DFT results

Within DFT-LDA, the (001) facet of monoclinic GaAlS3 [C2/m] (20.6 Å film) is found to have an electron affinity of 5.31 eV. The (11-20) facet of rhombohedral ZnPtAs2 [R3m] (4.1 Å film) was studied in DFT (PBE), where its electron affinity equals 4.28 eV. Within MACE-MPA-0 (machine-learned potential), the (110) facet of tetragonal ordered Mg0.5Cd0.5Te [I-42d] (9.1 Å film) is found to have a surface energy of 0.23 J/m². Within DFT-LDA, the (110) facet of marcasite FeTe2 (11.9 Å film) (remark: doubtful) is found to have a work function of 4.98 eV. Within PBE+D3(BJ), monoclinic HfSnS2Se2 [C2/m] is found to have a density of states within about 0.2 eV of the Fermi level of 0.168 states/eV per atom. Within DFT (r2SCAN), tetragonal ordered Cd0.8Zn0.2Se [I-4m2] is found to have a calculated widest gap near the Fermi level of 1.105 eV and a calculated gap between filled and empty levels of 1.105 eV. Ga_Ge (site 1 of 3) in monoclinic ordered Sn0.25Ge0.75C [Pm] (1 in 12) was studied in DFT (PBEsol) (remark: doubtful: it includes the strain energy of another functional's geometry), where its substitution energy equals -0.35 eV. Within DFT (PBEsol), neutral V_Os in B2 TiOs [Pm-3m] (32-atom cell) is found to have a density of states within about 0.4 eV of the Fermi level of 0.296 states/eV per atom. Within PBE+D2, MoSTe [Cm] (remark: doubtful: it includes the strain energy of another functional's geometry) is found to have an energy of formation of -0.54 eV per atom. Neutral Mo_P in hexagonal NiMoP2 [P63/mmc] (32-atom cell) was studied in DFT-LDA, where its density of states within about 0.4 eV of the Fermi level equals 0.388 states/eV per atom. Within DFT (PBEsol), the (110) facet of hafnon (HfSiO4) (9.3 Å film) is found to have an electron affinity of 3.40 eV. Within PBE0, monoclinic Al3AsSb2 [Cm] is found to have a calculated widest gap near the Fermi level of 2.469 eV and a calculated gap between filled and empty levels of 2.469 eV.